Calculated properties

MACE-MPA-0 (machine-learned potential) gives SrPdMnGe2 (I-4m2) (remark: without LO-TO splitting) a highest zone-center phonon frequency of 206 cm-1.

DFT (LDA) gives a 2D sheet of PbFI (in-plane uniaxial ε = +2%, ⊥ shortest lattice translation) (remark: without LO-TO splitting) a highest zone-center phonon frequency of 345 cm-1.